Calculated properties

Calculations on gaseous LaH(OMe)2⁻ (doublet, anion of: hydridodimethoxolanthanum) with ωB97X-D3(BJ) yield a La–H interatomic distance (central atom to ligand) of 2.241 Å, a La–O interatomic distance (central atom to ligand) of 2.206 Å, a H–La–O angle of 107 deg and an O-La-O bond angle of 109 deg.